According to r2SCAN+U+rVV10, CuPt2F12 [P-1] has a site moments (Cu) of 0.85 μB and a site moments (Pt) of 0.34 μB.